[r²SCAN+U shifted to the HSE06 gap] tetragonal potassium nickel rhodium fluoride K2NiRhF6 in I4/mmm: direct absorption onset at α = 1 μm⁻¹ = 3.14 eV, calculated absorption onset relative to the band gap = 0.25 eV, direct absorption onset at α = 10 μm⁻¹ = 5.03 eV, direct absorption coefficient at 589 nm = 0.00 per μm, ideal solar conversion efficiency of a 0.5 micron thick PV cell without phonon-assisted absorption = 2.8 %
[r²SCAN shifted to the HSE06 gap] orthorhombic KSbNO3F3 in Pbca: direct absorption onset at α = 1 μm⁻¹ = 4.85 eV, calculated absorption onset relative to the band gap = 0.09 eV, direct absorption onset at α = 10 μm⁻¹ = 4.91 eV, direct absorption coefficient at 589 nm = 0.00 per μm, ideal solar conversion efficiency of a 0.5 micron thick PV cell without phonon-assisted absorption = 0.0 %
[r²SCAN shifted to the HSE06 gap] rhombohedral Rb2PbSe2O6 in R-3m: direct absorption onset at α = 1 μm⁻¹ = 4.85 eV, calculated absorption onset relative to the band gap = 0.52 eV, direct absorption onset at α = 10 μm⁻¹ = 5.08 eV, direct absorption coefficient at 589 nm = 0.00 per μm, ideal solar conversion efficiency of a 0.5 micron thick PV cell without phonon-assisted absorption = 0.0 %
[r²SCAN+rVV10 shifted to the HSE06 gap] Rb2KNpCl6 in P21/c: direct absorption onset at α = 1 μm⁻¹ = 5.00 eV, calculated absorption onset relative to the band gap = 1.18 eV, direct absorption onset at α = 10 μm⁻¹ = 5.07 eV, direct absorption coefficient at 589 nm = 0.00 per μm, ideal solar conversion efficiency of a 0.5 micron thick PV cell without phonon-assisted absorption = 0.0 %